B3LYP-D4/C-PCM with 12 explicit outer waters predicts that the [HfCl3(OH)(H2O)2] species in an aqueous medium (S = 0 state in an octahedral environment) has an average Hf–Cl bond length of 2.486 angstrom, a mean hafnium–oxygen distance for coordinated OH⁻ of 1.971 angstrom, an average Hf–OH₂ bond length of 2.216 angstrom, a number of H-bonds donated to outer-shell waters of 5 and a number of hydrogen bonds accepted from outer-sphere water molecules of 3.